DFT results

Within HSE06, a neutral Cs interstitial in CsVS2O8 (P-3) (36-atom cell, from the pure elements) (remark: doubtful: it includes the strain energy of another functional's geometry) is found to have a ΔEf of 0.40 eV. The (001) surface of BTO (P21/m) (film thickness 6.3 Å) was studied in vdW-DF, where its electron affinity χ equals 0.96 eV. Experiment gives BaTiO3 (phase not stated) an electron affinity of 3.82 eV (conduction band minimum relative to vacuum). Ta7W (P-4m2) was studied in WC, where its near-Fermi-level density of states (DOS, window half-width ≈ 0.4 eV) equals 1.072 states/eV per atom. Within PBEsol+D3, Sb2S2Te (R-3m) (remark: doubtful: it relaxed to a cell whose proportions differ from the given one's by over 8%; without LO-TO splitting) is found to have a highest-frequency Γ mode without LO–TO splitting of 263 1/cm.